Task: estimate the r2SCAN meta-GGA result for interstitial O in amorphous In-Ga-Zn oxide (In:Ga:Zn = 2:1:2) (charge -1, with O bonded to Ga at 2.06 Å, In at 2.24 Å, In at 2.30 Å) (remark: a learned potential made the glass; a lower form of another sort isn't counted).
Answer: Bader partial charge on that oxygen -0.98 e